Q: What does PET-OMAD-S (machine-learned potential) give for Mg4SeTe3 in #65?
A: The incompressibility is 52 GPa.

Task: estimate the DFT (PBEsol) result for chalcopyrite-type CuPN2 (-2.4% biaxial strain in the (110) plane).
Answer: V/N 9 Å^3/atom

Task: estimate the r2SCAN+SOC result for Cd4S2SeTe in #12.
Answer: mean density of states in a window of roughly ±0.2 eV centred on E_F 0.115 states/eV per atom

Q: What does DFT (PBEsol) give for K4H3F in #139 (at 3 GPa)?
A: The static k value is 6.